compound & symmetry & method & remark & result & measured \\
\hline
CrTiTe4 & C2/m & r2SCAN, for the best-conducting or the mean polarisation & above a zero of ε1 at 0.96 eV that is too damped to count & lowest plasmon energy for the most conductive or the average polarisation 17.45 eV & - \\
trigonal Bi$_4$GeSe$_4$ & P$\bar{3}$m1, No. 164 & r2SCAN+D4 & - & visible light transmittance of a film 10 nm thick 13 %; width of the spectral range with hyperbolic behavior 0.00 eV; metric chroma (C*) 5; lightness index L* 80; CIELAB a* 0.00; yellowness (b*) -5 & - \\
cubic Fe$_7$Co & Im$\bar{3}$m, No. 229 & r2SCAN+rVV10 & - & calculated band gap E$_g$ 0.00 eV & - \\
hexagonal ThNiAl & P$\bar{6}$2m, No. 189 & r2SCAN meta-GGA & - & E$_p$,mid/E$_p$,max of the three principal plasma energies 0.61; flat-surface absorptance averaged over the solar spectrum 39 %; visible light transmittance of a film 200 nm thick 0.00 %; Q$_{LSP}$ (−ε′/ε″) at 555 nm 0.04; reflectance at 555 nm 55 %; variation of reflectance R with polarisation at 555 nm 5 points & - \\
monoclinic Ag$_2$MnSiSe$_4$ (0 1 0) surface & Pc, No. 7 & r2SCAN meta-GGA & - & valence band maximum below the vacuum level 5.82 eV & - \\
hexagonal La$_3$AgGeS$_7$ & P6$_3$, No. 173 & r2SCAN meta-GGA & - & mass per unit volume 4.87 g/cm3; energy above the lowest-energy combination of other phases -36 meV per atom; E$_{coh}$ 5.02 eV/atom & density = 4.966 g/cm³ (hexagonal, X-ray density) \\
orthorhombic Cd$_2$ZnS$_3$ & Imm2, No. 44 & r2SCAN meta-GGA & - & volume per atom 23.2 Å³/atom & - \\
orthorhombic Ba$_4$Ag$_3$Zn & Pmm2, No. 25 & r2SCAN+rVV10 & - & mass per unit volume 5.52 g/cm3; energy above the lowest-energy combination of other phases 13 meV per atom; E$_{coh}$ 2.73 eV/atom; density of states at the Fermi energy 0.79 per eV per atom & - \\